First-principles data

rhombohedral ordered ZnTe0.5Se0.5 in R3m, #160, In_{Zn} defect | a hydrogen-like model (on r²SCAN's band mass) (remark: a hydrogen-like estimate) | donor level below the CBM (HSE06) 0.02 eV | deepest defect transition level measured from the nearer of the VBM and CBM (HSE06) 0.02 eV
calcium-ferrite-type CaGa2O4 in Pnma, Mg on Ga's site | the study of a defect in HSE06 (with r²SCAN's lattice and size correction) | donor level below the CBM (HSE06) 3.85 eV | defect acceptor ionization energy EA − EV calculated with HSE06 1.24 eV | deepest defect transition level measured from the nearer of the VBM and CBM (HSE06) 1.24 eV